DFT results

mBEEF predicts that a slab model of the (110) surface of Y3Zn2Ga (about 8 Å thick, with Sn for the outermost Ga) has a work function Φ of 3.9 eV.
DFT (PBEsol) gives the point defect Cd_Cu in CuBC4N4 (P-43m, #215) (1 in 4) a net μ_spin per cell of 1 μB and a maximum local spin moment of 0.024 μB.
DFT (PBEsol) gives Rb2KAs (P63/mmc, #194) a mean atomic volume of 40 Å³ per atom.
DFT (r2SCAN) predicts that the (100) surface plane of Ni4Zn3Ge (I4/mmm, #139) (9.6 Å film) has a surface energy per unit area of 1.6 J/m2.
r2SCAN-L predicts that ordered Cs1.5K1.5As (R-3m, #166) (remark: doubtful: it includes the strain energy of another functional's geometry) has a formation enthalpy of -0.2 eV/atom.
DFT (r2SCAN) predicts that a neutral Zn vacancy (site 4 of 4) in Zn7Se6Te (Imm2) (28-atom cell, from the pure elements) has a formation energy E_f of 3.6 eV.
HSE12s gives the (11-20) surface plane of ordered V2Ge0.5Si0.5N (P-6m2, #187) (5.9 Å film) a work function Φ of 4.2 eV.
DFT (r2SCAN) gives the point defect As_S (next to 1 Mo and 2 Re) in NbMo2ReS8 (Pmm2, #25) (1 in 16) a density of states within about 0.4 eV of the Fermi energy of 0.272 states/eV per atom.